DFT results

When neutral W on the Zn site in Nb<sub>6</sub>WZn (I4/mmm) (cell size N<sub>atoms</sub> = 32) is calculated with r2SCAN meta-GGA, the average DOS within approximately ±0.4 eV of the Fermi level is 0.915 states/eV per atom.